Computed values

tetragonal Sc3Au2Cu(1 1 0) surface [P4/mmm, No. 123], 11.7 Å thick layer by DFT (r2SCAN) => γ_surf 1.29 J/m2
W3VS7Se [Pm] by r²SCAN+D3(BJ) => electronic DOS in a window of about ±0.4 eV centered on the Fermi energy 0.272 states/eV per atom
Nb2Te [C2/m], (110) surface, 10.2 Å film by DFT (r2SCAN) => workfunction 3.72 eV
tetragonal CaCu2As2(1 0 0) surface [P4/nmm, No. 129], 6.2 Å thick layer by WC => electronic DOS in a window of about ±0.2 eV centered on the Fermi energy 0.553 states/eV per atom
TaRu3 [R-3m], (0001) surface, 8.8 Å film by hybrid DFT (HSE06) => workfunction 4.52 eV
monoclinic Ga8Al3(1 0 0) surface [C2/m, No. 12], 4.3 Å thick layer by TM (remark: doubtful: it includes the strain energy of another functional's geometry) => γ_surf 0.99 J/m2
orthorhombic Pd3CuAu4 [Cmmm, No. 65] by OFR2 (remark: doubtful: it includes the strain energy of another functional's geometry) => ΔE_mix vs. Cmmm Pd3Cu5 and Cmmm Pd3Au5 -5.579 meV per atom
monoclinic Mo5Si3 [C2/c, No. 15], copper-for-silicon substitution (Cu_Si) (next to 8 Mo and 2 Si), sublattice concentration 1/12 by DFT (r2SCAN) => substitution energy 1.12 eV
Ba2Sr2P2O [I4/mmm], (100) surface, 9.6 Å film by DFT (PBEsol) => electron affinity χ 1.53 eV
BaAg4As2 [P42/mnm], (001) surface, 4.3 Å film by hybrid DFT (HSE06) => electron affinity χ 1.69 eV
rhombohedral YNiAl4Ge2(11-20) surface [R-3m, No. 166], 6.1 Å thick layer by SevenNet-0 (machine-learned potential) => γ_surf 0.97 J/m2
cubic CuMn5S8 [F-43m, No. 216], neutral native copper interstitial (Cu_i), supercell of 28 atoms by HISS => max. atomic spin moment ms 4.029 μB
MgNb2Rh3 [P4/mmm], (110) surface, 4.1 Å film by DFT (PBEsol) (remark: doubtful) => electronic DOS in a window of about ±0.2 eV centered on the Fermi energy 0.866 states/eV per atom
hexagonal Zr2Fe3Ni [P6_3/mmc, No. 194], neutral vacant iron site (Va_Fe), supercell of 36 atoms by DFT (r2SCAN) (remark: doubtful) => electronic DOS in a window of about ±0.4 eV centered on the Fermi energy 0.890 states/eV per atom, spin polarisation near the Fermi level -2.45 %, total spin moment ms of the cell 10.35 μB, max. atomic spin moment ms 2.609 μB
monoclinic Cd3Hg2Se2Te3(0 1 0) surface [Cm, No. 8], 9.0 Å thick layer by SCAN+rVV10 => IP 5.47 eV
Mo2SSe2Te [Cm], Bi substituting for Te (site 2 of 2), 1 in 4 by r²SCAN+rVV10+SOC (remark: doubtful: it includes the strain energy of another functional's geometry) => substitution energy 1.42 eV
Li2VGeO5 [P4/nmm] by HISS => theoretical electronic gap between occupied and empty levels 4.954 eV, max. atomic spin moment ms 0.777 μB
trigonal Al6AsN5 [P31m, No. 157] by PBE0 => optical transition energy (median) 8.978 eV
tetragonal MnAgIn2Se4 [I-42m, No. 121], neutral vacant indium site (Va_In), supercell of 32 atoms by hybrid DFT (HSE06) => total spin moment ms of the cell 19.55 μB, max. atomic spin moment ms 4.504 μB
hexagonal BaAg2Al [P6_3/mmc, No. 194] by r²SCAN+SOC (remark: doubtful: it includes the strain energy of another functional's geometry) => formation energy per atom -0.26 eV atom⁻¹
NbSn2Te3SSe2 [Cm] by DFT (r2SCAN) (remark: doubtful: it includes the strain energy of another functional's geometry) => formation energy per atom -0.43 eV atom⁻¹
monoclinic Li3Al2GaO6 [Cm, No. 8] by DFT (PBEsol) => relative permittivity εr (electronic contribution, averaged over directions) 3.317, mean long-wavelength refractive index 1.821
MgCd3S2Se2 [R3m], (11-20) surface, 6.3 Å film by HSE03 (remark: doubtful: it includes the strain energy of another functional's geometry) => γ_surf 0.41 J/m2
BaSi [Pnma], (010) surface, 4.1 Å film by DFT (r2SCAN) (remark: doubtful: it includes the strain energy of another functional's geometry) => γ_surf 0.52 J/m2